Computed values

[DFT-r2SCAN] Sc4MnAl3 in P4/mmm: mean density of states in a window of roughly ±0.4 eV centred on EF = 0.599 states/eV per atom, electron spin polarization in an energy window around EF = -23.87 %, largest local spin magnetic moment μ_spin = 3.721 μ_B